r2SCAN on r2SCAN+rVV10 geometries predicts that a freestanding (211)-oriented antipolar Pbca Hf0.5Zr0.5O2 thin film with a thickness of 5 cation layers (10.0 x 5.2 x 5.1 Å reference cell for hkl, interleaved Hf and Zr planes, top and bottom surfaces each with 8 H2O adsorbed per 90 Å² cell) (remark: the same calculation in r2SCAN+rVV10 missed its lab check) has a surface formation energy (mean of both faces, relative to the crystal and free H2O at 0 K) of -0.28 J m-2 and an adsorption energy per H2O relative to the bare film (negative if favorable) of -1.114 eV. HSE06 on r2SCAN+rVV10 geometries gives an unsupported 3-cation-layer HfO2 (001) slab cleaved from the monoclinic P21/c phase (adsorbate-free) (remark: not checked against measurements; it may have no barrier to the lower form; only metastable) a surface formation energy (mean of both faces) of 1.83 J m-2, a ΔE_tot w.r.t. the bulk P21/c phase of 1004.4 meV per cation and a size of the vacuum-level shift from one face to the other of 0.23 eV. r2SCAN+rVV10 predicts that a freestanding (100)-oriented antipolar Pbca ZrO2 thin film with a thickness of 6 cation layers (indexed with a = 10.1 Å, b = 5.3 Å, c = 5.1 Å, coverage of 4 H2O per 27 Å² on each surface) (remark: this method missed its lab check) has a surface formation energy (mean of both faces, relative to the crystal and free H2O at 0 K) of -0.99 J m-2 and an adsorption energy per H2O relative to the bare film (negative if favorable) of -1.298 eV. PBEsol on r2SCAN+rVV10 geometries gives a substrate-free ultrathin film of anatase-type TiO2 (parent space group I41/amd, (100) orientation, 8 cation layers) (double-sided adsorption, 2 H2O per side per (2×1) cell of 72 Å²) (remark: the same calculation in r2SCAN+rVV10 missed its lab check) a surface formation energy (mean of both faces, relative to the crystal and free H2O at 0 K) of 0.34 J m-2 and an adsorption energy per H2O relative to the bare film (negative if favorable) of -0.801 eV.